tetragonal CuHg<sub>2</sub>BTe<sub>4</sub> [#82]; r2SCAN+rVV10; net moment: 0.00 μB/atom